compound & system & theory & remark & O 1s binding energy shift in the initial-state approximation, relative to the O mean in the pristine film [eV] & change in the atom's initial-state O 1s binding energy on introducing the defect [eV] \\
\hline
low-density amorphous InGaZnO₄ (4.75 g/cm³) & O atom (bonded to 2 In and 2 Zn; 2.73 Å from the defect) at an O vacancy holding two H (charge +2; as one H on metal and a hydroxyl; the missing O was bonded to 1 In and 3 Zn; nearest metals Zn at 1.9 Å, In at 1.9 Å, Zn at 2.0 Å, Zn at 3.1 Å and Zn at 3.2 Å) & r2SCAN & not checked against measurements; a learned potential made the glass; without the cell's charged background, about 0.2 eV higher per unit of positive charge; with the core hole its sign may differ & 0.35 & 0.38 \\